DFT results

Task: estimate the DFT-HSE06 result for an Au-for-Zn substitution in ordered Mg₀.₁₂₅Zn₀.₈₇₅Se (F4̄3m, cubic) (atomically ordered alloy, substitution at the 4b Wyckoff site, 4 neighbouring Se atoms, average site–Se distance 2.47 Å) (remark: a charge may not be stable).
Answer: most positive stable charge state 1 e and minimum stable charge q_min -1 e